Computed values

1. hexagonal La2O3 in P-3m1, Ge on La's site next to interstitial H, charge +1, spin 1/2, about Cs symmetry, nucleus: La with 7 O at 2.34 to 2.68 Å, 3.46 Å from the atom with the most spin, mean of 2 alike: r²SCAN on HSE06 geometries (remark: this charge is never the stable one; the isotropic part lacks core polarization) isotropic HFCC for lanthanum-139 17.5 MHz, anisotropic ¹³⁹La hyperfine coupling constant b (A∥ = a + 2b) 0.88 MHz